First-principles data

Compound	Space group	Method	Remark	Result
ScZrFeNi	F-43m, no. 216	DFT-r2SCAN	-	reflectance (450 nm) 44 %; reflectance (550 nm) 50 %; reflectance (633 nm) 53 %; reflectance (650 nm) 54 %
MnPdAsO6	C2/c	r2SCAN+U	elastically unstable	elastic constant (C44) 31.6 GPa; elastic constant (C55) 75.9 GPa; elastic constant (C66) 93.3 GPa; elastic constant (C15) 7.8 GPa; elastic constant (C25) 6.4 GPa; elastic constant (C35) 11.5 GPa
ScNpTiO6	P4_2nm, no. 102	DFT-r2SCAN	-	hole mass (in the ab plane) 8.6 m_e
CaZnSnF6	P312, no. 149	DFT-r2SCAN	-	energy above hull 111 meV/atom; cohesive energy 4.32 eV/atom; density 4.09 g/cm³; formation energy with spin-orbit coupling -2.968 eV/atom
ScZrAl2	P4/mmm, no. 123	DFT-r2SCAN	-	mean Bader basin volume (Sc) 12.9 Å³; mean Bader basin volume (Zr) 17.6 Å³; mean Bader basin volume (Al) 23.4 Å³
SrMn(PO4)2	P-1	DFT-HSE06	-	sizes of the largest moments within atomic spheres (Mn) 2.65 μB
La2FeZn2Ge4	I4/mmm	DFT-r2SCAN	-	formation energy -0.46 eV per atom
Pd2TiSn	I4/mmm, no. 139	DFT-r2SCAN	-	states at Fermi level with spin-orbit coupling 0.48 per eV per atom
Cr2CoC	Pnma, no. 62	DFT-r2SCAN	-	log moment slope with log volume 2.16; hydrostatic bulk modulus 171 GPa
RbCr2SnO8	C2/m, no. 12	r2SCAN+U	-	mean Bader charge (Rb) 0.91 e; mean Bader charge (Cr) 2.18 e; mean Bader charge (Sn) 2.64 e; mean Bader charge (O) -0.99 e
ZrSeI	Pmmn	r2SCAN+rVV10	-	permittivity at 633 nm (ε1) 7.6; permittivity at 633 nm (ε2) 2.4
Zr3RhAu2Al3	P-62m, no. 189	DFT-r2SCAN	-	states at Fermi level with spin-orbit coupling 0.46 per eV per atom
Na3Bi2Cl9	P321, no. 150	r2SCAN+rVV10	-	hole mass (in the ab plane) 1.8 m_e; hole mass (along c) 0.86 m_e
calcium hexafluoroarsenate	I-42d, no. 122	DFT-r2SCAN	-	field gradient Vzz (Ca) -0.16 ×10²¹ V/m²; field gradient's asymmetry (Ca) 0.00; quadrupole coupling size (Ca) 0.158 MHz; highest NQR line (Ca) 0.034 MHz; field gradient Vzz (As) 7.07 ×10²¹ V/m²; field gradient's asymmetry (As) 0.10
Na3AsBr6	P2_1/c, no. 14	r2SCAN+rVV10	-	nearest neighbours (As–Br) 2.64 Å; nearest neighbours (Na–Br) 2.86 Å
C9H11ClFNPd	P-1, no. 2	r2SCAN+rVV10	-	nearest neighbours (H–C) 1.08 Å; nearest neighbours (C–F) 1.36 Å; nearest neighbours (C–C) 1.38 Å; nearest neighbours (N–C) 1.47 Å; nearest neighbours (Pd–C) 1.97 Å; nearest neighbours (Pd–Cl) 2.34 Å